Computed values

At the LAK on r2SCAN geometries level, a Ga atom (bonded to 5 O; to 4 O without the defect; 3.47 Å from the defect) at an O vacancy holding one H (charge -1; as H on metal; the missing O was bonded to 2 In, 1 Ga and 1 Zn; nearest metals In at 2.0 Å, In at 2.2 Å, Ga at 2.2 Å, Zn at 2.3 Å and Ga at 3.5 Å) in amorphous In-Ga-Zn oxide (In:Ga:Zn = 1:3:2) (remark: such values missed their lab check; a learned potential made the glass; metals trap two of the electrons, and in HSE06 such forms are almost never as stable as charge +1) shows a quadrupole coupling C_Q of ⁷¹Ga of 4.2 MHz.

At the r2SCAN on HSE06 geometries level, C on O's site next to P on Si's site in alpha-quartz SiO2 (P3221) (charge 0, spin 1/2, about C1 symmetry, nucleus: P with 3 O at 1.57 to 1.58 Å and 1 C at 1.64 Å, part of the defect, 1.64 Å from the atom with the most spin) shows a net spin on the atom (in its Voronoi cell) of 0.055 electrons.

According to r2SCAN, an H atom (of a hydroxyl; nearest O at 0.987 and 2.00 Å; its O has Zn at 2.01 Å (which has 4 O), In at 2.28 Å (6 O), In at 2.30 Å (5 O)) at interstitial H (charge +1; as a hydroxyl; nearest metals Zn at 2.4 Å, In at 2.6 Å, In at 2.7 Å, Zn at 2.9 Å and Zn at 3.0 Å) in amorphous phase of InGaZnO₄ (3 K/ps quench) (remark: such values missed their lab check, which had only other elements; a learned potential made the glass) has a quadrupole coupling C_Q of ²H of 0.235 MHz and a field-gradient asymmetry η of 0.04.

At the r2SCAN+rVV10 level, a full inhibitor layer of trimethoxy(propyl)silane (bound by Si(nPr)(OMe)3 → SiC5H13O2* + CH3O*) on clean TiN(100) surface (1.78 nm² periodic slab, molecular surface concentration 1.7 nm⁻²) (remark: its electronic state is in doubt) shows a work function of 1.96 eV.